Calculations on Ti4LaBa3O12 (P4/mmm, tetragonal) with BEEF-vdW yield a DOS near EF (about ±0.4 eV) of 0.202 states/eV per atom.
With PBEsol+SOC, we obtain for CoAuF6 (P-1, triclinic) (remark: doubtful) a hole conductivity effective mass (directional harmonic mean) of 3.559 m₀.
With MS-PBEl, we obtain for neutral interstitial H (H_{i}) in Ni6PtGe (P-6m2, hexagonal) (vs. pure elements, 24 atoms/cell) (remark: doubtful: it includes the strain energy of another functional's geometry) a defect formation energy of 0.19 eV.
With hybrid DFT (HSE06), we obtain for Zn8Se3Te5 (Cm) a computed maximum bandgap in the neighbourhood of the Fermi energy of 1.718 eV and a computed electronic gap between occupied and empty levels of 1.718 eV.